Simulation summary

MgAs3P (Pc) was studied in HSE06 hybrid DFT, where its formation energy equals -0.31 eV/atom.

Within DFT-LDA, Ti4NO (I4_1md) (remark: doubtful: it includes the strain energy of another functional's geometry) is found to have a formation energy of -1.98 eV/atom.

Within PET-OMat-S (machine-learned potential), Fe5Pt4Pd (P2/m) is found to have a formation energy of -0.20 eV/atom.

Within r²SCAN+rVV10, HfMo2Ti2S5Se5 (Cm) is found to have a formation energy of -1.13 eV/atom.

Within OFR2, CuSn2 (Fm-3m) (remark: doubtful: it includes the strain energy of another functional's geometry) is found to have a formation energy of 0.06 eV/atom.

Within r2SCAN meta-GGA, ordered Hf0.5Zr0.5SnSe4 (P-1) (remark: doubtful: it includes the strain energy of another functional's geometry) is found to have a formation energy of -0.94 eV/atom.

Within GGA-PBEsol, ordered Ba0.5Sr0.5Ga3Al0.25In0.75 (I4mm) is found to have a formation energy of -0.40 eV/atom.

Within vdW-DF, V4Mo2MnFe (Pmm2) (remark: doubtful: it includes the strain energy of another functional's geometry) is found to have a formation energy of -0.11 eV/atom.

Within HSE06 hybrid DFT, PdNb2TeSe5 (Cm) (remark: doubtful: it includes the strain energy of another functional's geometry) is found to have a formation energy of -0.79 eV/atom.

Within GGA-PBEsol, Cs2PbCl6 (P-3m1) is found to have a formation energy of -1.38 eV/atom.

Within HSE06 hybrid DFT, BaCa3Se4 (Imma) is found to have a formation energy of -2.17 eV/atom.

ordered PdSe0.5S1.5 (P2_1) was studied in r2SCAN meta-GGA, where its formation energy equals -0.35 eV/atom.

Within HSE06 hybrid DFT, K2Li2TiSe4 (C222) is found to have a formation energy of -1.41 eV/atom.

Within DFT-LDA, Hf4FeSi (P4/mcc) (remark: doubtful: it includes the strain energy of another functional's geometry) is found to have a formation energy of -0.45 eV/atom.

Hf6Zn4InPb (I4/mmm) was studied in r2SCAN meta-GGA, where its formation energy equals -0.15 eV/atom.

CoNi5Zn6 (Cmmm) was studied in SOGGA (remark: doubtful: it includes the strain energy of another functional's geometry), where its formation energy equals -0.23 eV/atom.

TiPSe (Immm) was studied in r2SCAN meta-GGA, where its formation energy equals -1.06 eV/atom.

Zr3MoN6 (Cmc21) was studied in HSE06 hybrid DFT, where its formation energy equals -1.29 eV/atom.

IrAsTe (Pmn2_1) was studied in revTPSS (remark: doubtful: it includes the strain energy of another functional's geometry), where its formation energy equals -0.36 eV/atom.

Within r2SCAN meta-GGA, V4CrTe4 (I4/m) is found to have a formation energy of -0.34 eV/atom.

MgAl2O4 spinel (Fd-3m) was studied in HSE06 hybrid DFT, where its formation energy equals -3.15 eV/atom. Experimentally, it has a formation enthalpy of -2299.3 kJ/mol (spinel, 298 K).

Hf2ZrTaFe8 (P3m1) was studied in SevenNet-0 (machine-learned potential), where its formation energy equals -0.34 eV/atom.

B5P2AsSb2 (Imm2) was studied in optB86b-vdW (remark: doubtful: it includes the strain energy of another functional's geometry), where its formation energy equals 0.08 eV/atom.

TiPo (P6_3/mmc) was studied in MS1 (remark: doubtful: it includes the strain energy of another functional's geometry), where its formation energy equals -0.19 eV/atom.

BaTlAs (P3m1) was studied in HSE06 hybrid DFT (remark: doubtful: it includes the strain energy of another functional's geometry), where its formation energy equals -0.80 eV/atom.

NaBiW2O8 (C2/m) was studied in r2SCAN meta-GGA, where its formation energy equals -2.17 eV/atom.

ordered Mg0.4Cd0.2Zn0.4Se (Imm2) was studied in r²SCAN+D3(BJ) (remark: doubtful: it includes the strain energy of another functional's geometry), where its formation energy equals -1.05 eV/atom.

La4RuCu2Au (Pmm2) was studied in r²SCAN+SOC, where its formation energy equals -0.38 eV/atom.

Y2PdGe (P2_1/m) was studied in HSE06 hybrid DFT (remark: doubtful: it includes the strain energy of another functional's geometry), where its formation energy equals -1.07 eV/atom.

KBr3 (P-1) was studied in r²SCAN-L (remark: doubtful: it includes the strain energy of another functional's geometry), where its formation energy equals -1.11 eV/atom.

Within r2SCAN meta-GGA, CaMgGe (Pnma) is found to have a formation energy of -0.66 eV/atom.

Within PBEsol+D3(BJ), ordered ZnS0.2Se0.8 (I-4) (remark: doubtful: it includes the strain energy of another functional's geometry) is found to have a formation energy of -0.65 eV/atom.